First-principles data

amorphous HfO2 surface bearing 6.7 OH groups per nm², tetrakis(dimethylamido)hafnium adsorbed on a full inhibitor layer of CF3C2H4SH (bound by CF3C2H4SH + OH* → C3H4SF3* + H2O; 3.3 per nm²), slab cell with a surface area of 1.19 nm²
functional: transition-state theory on rev-vdW-DF2//r²SCAN+rVV10
remark: not checked against measurements; one patch of a glass that a learned potential made; with estimated vibrations
log10 of the first-order rate constant for molecular desorption in s⁻¹ at 150 °C: 12.2